DFT results

HfC (space group Fm-3m), dissolved Ag, rich limits set by the pure elements or spontaneous vacancies, ignoring other compounds | optB86b-vdW on r2SCAN geometries (remark: the same calculation in r2SCAN missed its lab check; this route is in doubt) | equilibrium activation energy Q for diffusion via Hf vacancies in the Hf-rich limit, measured from its lowest-energy site 14.83 eV | equilibrium activation energy for diffusion by the Hf vacancy mechanism, relative to its most stable site (C-rich limit) 10.58 eV